Calculated properties

rev-vdW-DF2 predicts that the reaction Ru(CH2CHCHCH2)(PhEt)* → Ru(PhEt)* + CH2CHCHCH2* on Ru(10-11) (PhEt: ethylbenzene) (remark: this method puts whole depositions too far uphill) has a surface reaction energy ΔE, each adsorbate in its own cell of -0.10 eV. r2SCAN+rVV10//rev-vdW-DF2 predicts that the loss of one H atom from adsorbed CH3NH to the Mo(111) surface, leaving CH3N* and H* (remark: not checked against measurements) has a surface reaction energy ΔE, each adsorbate in its own cell of -0.32 eV.